Simulation summary

When Zn2Pd3Sc3 in P6_3/mcm is calculated with r2SCAN meta-GGA, the mean Bader charge on scandium atoms is 1.47 e, the mean Bader charge on palladium atoms is -1.54 e and the mean Bader charge on zinc atoms is 0.12 e.

We ran r2SCAN + spin-orbit coupling on C10H10Cl2N2S2Zn in C2/c and found that its r2SCAN gap with SOC is 2.60 eV.

When Bi4SrSi3O13 in P6_3 is calculated with r2SCAN meta-GGA, the average QTAIM atomic volume of Sr is 16.1 Å3, the average QTAIM atomic volume of Bi is 18.3 Å3, the average QTAIM atomic volume of Si is 2.8 Å3 and the average QTAIM atomic volume of O is 15.0 Å3.

When Li4Ca2ThAs4 in Immm is calculated with r2SCAN meta-GGA, the CBM effective mass is 0.30 m₀.

When MgIr4Ge6 in I-42m is calculated with r2SCAN meta-GGA, the interband ε2 averaged over 800–2500 nm is 13.

When C13H14OS in P-1 is calculated with r2SCAN+rVV10, the ΔEf is -0.10 eV/atom.

We ran r2SCAN+rVV10 on La2C in Cmce and found that its interband contribution to ε2 at 0.5 eV is 46, its interband contribution to ε2 at 0.75 eV is 30, its interband contribution to ε2 at 1 eV is 14, its interband contribution to ε2 at 1.25 eV is 8.8, its interband contribution to ε2 at 1.5 eV is 8.4 and its interband contribution to ε2 at 2 eV is 16.

When GdHTe in P-6m2 is calculated with r2SCAN meta-GGA, the energy above the convex hull is 0.0 meV per atom, the cohesive energy is 4.21 eV/atom, the crystal density is 7.86 g/cm^3 and the formation energy E_f calculated with spin–orbit coupling (SOC) is -1.328 eV/atom.